{"formula": "Au1 V15", "sg": "Pmmm, #47", "xc": "r²SCAN", "ħω_p [eV]": 2.59, "Fermi-surface rms average of v_F [×10⁵ m/s]": 1.81, "ρ_0 × λ [×10⁻¹⁶ Ω m²]": 14.6, "lowest free-carrier plasma energy [eV]": 2.03, "ħω_p (max) [eV]": 2.91, "resistivity × MFP along the best axis [×10⁻¹⁶ Ω m²]": 11.6}